First-principles data

Q: What does DFT-r2SCAN give for TiMnAs2 (P-3m1)?
A: The Ti 3d partial density of states at the Fermi level per eV per Ti atom is 0.89, the Mn 3d partial density of states at the Fermi level per eV per Mn atom is 0.35, the As 4s partial density of states at the Fermi level per eV per As atom is 0.012 and the As 4p partial density of states at the Fermi level per eV per As atom is 0.19.

Task: estimate the r2SCAN+SOC result for Tl2SnAs2O6 (P-3m1).
Answer: valence-band spin splitting 0.00 meV, linear spin-splitting coefficient for holes 0.00 eV Å, spin splitting of the conduction band 0.00 meV and spin-splitting parameter α of the conduction band 0.00 eV Å

Task: estimate the DFT-r2SCAN result for Zr2Ir2BiSb (Pm).
Answer: closest Zr–Ir contact distance 2.70 Å, closest Ir–Sb contact distance 2.72 Å and closest Ir–Bi contact distance 2.77 Å

Q: What does r2SCAN+U give for CuHgMn2O6 (C2/m)?
A: The Mn quadrupolar coupling magnitude is 25.1 MHz and the Mn NQR frequency ν_NQR (highest line) is 7.06 MHz.

Q: What does DFT-r2SCAN give for Ca3Pt8Ge (R3m)?
A: The enthalpy of formation is -0.80 eV per atom.

Task: estimate the r2SCAN+rVV10 result for NdSmCl3 (C2/m) (remark: 4f levels left out).
Answer: energy above the hull (EAH) 0.0 meV atom⁻¹ and volumetric mass density 4.79 g/cm^3

Task: estimate the DFT-r2SCAN result for Y4Pt2Ag (R-3m).
Answer: mean Y Bader volume 17.0 Å^3, mean Pt Bader volume 38.2 Å^3 and mean Ag Bader volume 25.2 Å^3

Q: What does DFT-r2SCAN give for Y3SnS2 (Immm)?
A: The Drude plasma frequency is 3.74 eV, the Fermi-surface rms average of v_F is 6.45 ×10⁵ m/s, the bulk resistivity × electron mean free path is 23.4 ×10⁻¹⁶ Ω m², the plasma frequency along the direction where it is lowest is 3.37 eV, the highest plasma frequency ω_p in any direction is 4.06 eV and the ρλ product along the best axis is 21.9 ×10⁻¹⁶ Ω m².

Task: estimate the DFT-r2SCAN result for Ba2Pt3CuZn4 (P-4m2).
Answer: Ba 5d partial density of states at the Fermi level per eV per Ba atom 0.45, Pt 5d partial density of states at the Fermi level per eV per Pt atom 0.21, Cu 3d partial density of states at the Fermi level per eV per Cu atom 0.061 and Zn 3d partial density of states at the Fermi level per eV per Zn atom 0.007

Task: estimate the DFT-r2SCAN result for ScAu6Zn6 (Immm).
Answer: mean Sc Bader volume 11.4 Å^3, mean Au Bader volume 21.7 Å^3 and mean Zn Bader volume 11.6 Å^3

Task: estimate the r2SCAN shifted to the HSE06 gap result for Na7PaO6 (R3).
Answer: direct absorption onset at α = 1 μm⁻¹ 4.96 eV, computed energy difference ΔE (absorption onset minus band gap) 0.58 eV, direct absorption onset at α = 10 μm⁻¹ 5.60 eV, α_direct at λ = 589 nm 0.00 per μm and theoretical maximum power conversion efficiency of a 0.5 μm thick solar cell from direct absorption 0.0 %

Q: What does r2SCAN+rVV10 give for RbLiSrI4 (P21/m)?
A: The energy above the hull (EAH) is 29 meV atom⁻¹, the atomisation energy per atom is 3.16 eV per atom, the volumetric mass density is 4.10 g/cm^3 and the formation energy E_f calculated with spin–orbit coupling (SOC) is -1.686 eV per atom.

Task: estimate the DFT-r2SCAN result for Mg3ZnIn3 (Cmmm).
Answer: imaginary part of the interband dielectric function at 3 eV 9.6 and imaginary part of the interband dielectric function at 5 eV 1.5

Q: What does r2SCAN+rVV10 shifted to the HSE06 gap give for C11H12O2S2 (P21)?
A: The refractive index extrapolated to infinite wavelength is 1.84, the ε_∞ is 3.39, the optical constant n at 589 nm is 1.91, the long-wavelength birefringence is 0.385, the Δn at 589 nm is 0.477 and the Abbe number (ν_d) is 15.

Task: estimate the DFT-r2SCAN result for NiRh4Pt3 (I4/mmm).
Answer: Drude plasma frequency 6.37 eV, Fermi-surface rms average of v_F 4.23 ×10⁵ m/s, bulk resistivity × electron mean free path 5.73 ×10⁻¹⁶ Ω m², plasma frequency along the direction where it is lowest 6.08 eV, highest plasma frequency ω_p in any direction 6.51 eV and ρλ product along the best axis 5.42 ×10⁻¹⁶ Ω m²

Task: estimate the DFT-r2SCAN result for Mg5NbRh6 (Cmmm).
Answer: volume-specific absorption cross-section σ_abs/V of a small sphere in H₂O (400–700 nm) 15 μm²/μm³ and volume-specific absorption cross-section σ_abs/V of a small sphere in H₂O (700–1350 nm) 6.1 μm²/μm³